Computed values

DFT (r2SCAN) predicts that a near-interfacial (V_O + 2 F) defect in the a-Al2O3/bixbyite In2O3(001) heterostructure (1.2 Å into the amorphous Al2O3 from interface 1) (remark: one site in one model; a lower structure may be missing; not checked against measurements) has a binding energy (positive if bound) relative to 2 separate atoms of interstitial F 5.2 Å into the amorphous Al2O3 (Fermi level at the VBM of bixbyite In2O3) of 1.81 eV, a binding energy (positive if bound) relative to 2 separate atoms of interstitial F 5.2 Å into the amorphous Al2O3 (Fermi level at mid-gap of bixbyite In2O3) of 1.81 eV and a binding energy (positive if bound) relative to 2 separate atoms of interstitial F 5.2 Å into the amorphous Al2O3 (Fermi level at the CBM of bixbyite In2O3) of 1.81 eV.